DFT results

r2SCAN meta-GGA predicts that Pt2FeGe (#69) has a free-carrier plasma frequency of 2.70 eV, a root-mean-square Fermi velocity of 3.68 ×10⁵ m/s, a ρ0λ product of 26.7 ×10⁻¹⁶ Ω m², a minimum unscreened plasma frequency of 2.46 eV, a largest intraband plasma frequency of 2.97 eV and a ρ × λ (best axis) of 21.4 ×10⁻¹⁶ Ω m².
r2SCAN+SOC predicts that ordered Mg0.5Zn0.5Se (#31) has a valence-band spin-orbit splitting ΔSO of 0.36 eV, a spin splitting of the valence band of 0.00 meV, a VB spin-splitting coefficient α of 0.06 eV Å and a CB spin splitting of 0.00 meV.
r2SCAN meta-GGA predicts that Y2In3Ga2 (#65) has a free-carrier plasma frequency of 4.60 eV, a root-mean-square Fermi velocity of 6.14 ×10⁵ m/s, a ρ0λ product of 16.4 ×10⁻¹⁶ Ω m², a minimum unscreened plasma frequency of 3.44 eV, a largest intraband plasma frequency of 5.72 eV and a ρ × λ (best axis) of 11.7 ×10⁻¹⁶ Ω m².
r2SCAN meta-GGA gives Lu3AlO6 (#148) an electron occupation of the 5d subshell per lutetium atom of 1.2, a lutetium 5d band centre (filled states only, valence band top at zero) of -2.65 eV, an electron occupation of the 4f subshell per lutetium atom of 14, a lutetium 4f band centre (filled states only, valence band top at zero) of -1.55 eV, an electron occupation of the 3p subshell per aluminum atom of 0.6 and an aluminum 3p band centre (filled states only, valence band top at zero) of -3.64 eV.
r2SCAN meta-GGA gives K3HSe2O8 (#15) an elastic constant C44 of 17.5 GPa, an elastic constant C55 of 14.5 GPa, an elastic constant C66 of 11.4 GPa, an elastic constant C15 of 1.5 GPa, an elastic constant C25 of 5.4 GPa and an elastic constant C35 of -1.3 GPa.
r2SCAN+rVV10 gives CaMg5Cl12 (#12) a convex hull distance ΔE_hull of 17 meV/atom, an E_coh per atom of 3.81 eV/atom and a density ρ of 2.36 g cm⁻³.
r2SCAN meta-GGA gives Rh2IrInB (#123) a shear elastic modulus of 102 GPa, an E-modulus of 266 GPa, a Poisson's coefficient ν of 0.31, a density ρ of 12.4 g cm⁻³, a bulk modulus −V(∂P/∂V) of 227 GPa and a universal anisotropy index (5G_V/GR + KV/KR − 6) of 0.59.
r2SCAN meta-GGA gives CrNi2Pt (#123) (remark: metallic, and in good metals electrons carry most of the heat) a K/G of 1.80, a longitudinal sound velocity of 5.34 km/s, a transverse wave speed cT of 3.02 km/s, a Debye velocity of 3.36 km/s, a Debye temperature of 432 K and a κL,min of 1.2 W m-1 K-1.
r2SCAN meta-GGA predicts that Mg2Ga4Ge (I4/mmm) has a N_4s(EF) of Ga in states/(eV·Ga atom) of 0.064, a N_4p(EF) of Ga in states/(eV·Ga atom) of 0.21, a N_4s(EF) of Ge in states/(eV·Ge atom) of 0.10 and a N_4p(EF) of Ge in states/(eV·Ge atom) of 0.13.
r2SCAN meta-GGA gives Sc2Nb2C3 (#12) a closest Nb–C contact distance of 2.13 Å and a closest Sc–C contact distance of 2.24 Å.
r2SCAN meta-GGA gives Pd2Au2Al (I4/mmm) a closest Pd–Al contact distance of 2.57 Å and a closest Pd–Au contact distance of 2.89 Å.
r2SCAN shifted to the HSE06 gap predicts that Ba3Ti2O7 (#139) has a threshold energy for direct absorption of 1 per micrometer of 3.48 eV, a calculated blueshift of the absorption onset from the bandgap of 0.09 eV, a threshold energy for direct absorption of 10 per micrometer of 4.12 eV, an optical absorption coefficient for vertical transitions at a wavelength of 589 nm of 0.00 per μm and an ideal solar cell efficiency η (thickness L = 0.5 μm, direct absorption) of 1.0 %.
r2SCAN+U shifted to the HSE06 gap predicts that Sr3NiPtO6 (#167) has a refractive index extrapolated to infinite wavelength of 2.06, a high-frequency dielectric constant of 4.24, an index of refraction at 589 nm of 2.11, a double refraction at long wavelengths of 0.094, a birefringence value (Δn) at λ = 589 nm of 0.106 and a constringence of 30.
r2SCAN meta-GGA gives WGa4 (#229) a free-carrier plasma frequency of 1.17 eV, a root-mean-square Fermi velocity of 4.76 ×10⁵ m/s and a ρ0λ product of 182 ×10⁻¹⁶ Ω m².
r2SCAN meta-GGA gives CaAl2Si2 (P63/mmc) a formation enthalpy of -0.32 eV/atom.
r2SCAN meta-GGA predicts that CuAu6Zn2 (#12) has a N(EF) including spin-orbit coupling of 0.25 per eV per atom.
r2SCAN+rVV10 predicts that the 151Eu Mössbauer parameters of Na3SrEu2BiSb2 (#38) has a Eu isomer shift relative to EuF3 of -11.7 mm/s, a Eu Mössbauer quadrupole coupling constant e²qQ of 13.81 mm/s, an electric field gradient Vzz at Eu of 11.0 ×10²¹ V/m² and an asymmetry parameter η of the Eu EFG tensor of 0.05.
r2SCAN+rVV10 shifted to the HSE06 gap gives Cs2RbSrBr5 (#71) a refractive index extrapolated to infinite wavelength of 1.62, a high-frequency dielectric constant of 2.63, an index of refraction at 589 nm of 1.65, a double refraction at long wavelengths of 0.020, a birefringence value (Δn) at λ = 589 nm of 0.021 and a constringence of 35.
r2SCAN meta-GGA predicts that ZrAuSb2 (#38) has a volume-normalised absorption cross-section of a small spherical particle in water over 400–700 nm of 16 μm²/μm³ and a volume-normalised absorption cross-section of a small spherical particle in water over 700–1350 nm of 5.8 μm²/μm³.
r2SCAN meta-GGA gives AuNb(PO4)2 (C2/m) a mean Au Bader volume of 32.6 Å³, a mean Nb Bader volume of 8.8 Å³, a mean P Bader volume of 2.8 Å³ and a mean O Bader volume of 16.2 Å³.
r2SCAN meta-GGA predicts that ScHf3N (#31) has an imaginary dielectric function ε2 (interband only) at 0.5 eV of 57, an imaginary dielectric function ε2 (interband only) at 0.75 eV of 42, an imaginary dielectric function ε2 (interband only) at 1 eV of 34, an imaginary dielectric function ε2 (interband only) at 1.25 eV of 25, an imaginary dielectric function ε2 (interband only) at 1.5 eV of 20 and an imaginary dielectric function ε2 (interband only) at 2 eV of 17.
HSE06 hybrid DFT gives ZnAt2 (#137) a calculated min. direct gap of 2.17 eV, a calculated band-gap energy (incl. SOC) of 1.22 eV and a calculated direct band gap with SOC of 1.22 eV.
r2SCAN+U+rVV10 predicts that RbAgMnCl6 (#5) has a net magnetic moment μ of 0.00 Bohr magnetons per atom.
r2SCAN+U gives perovskite YbCoO3 an Yb magnetic moment of 0.94 μ_B.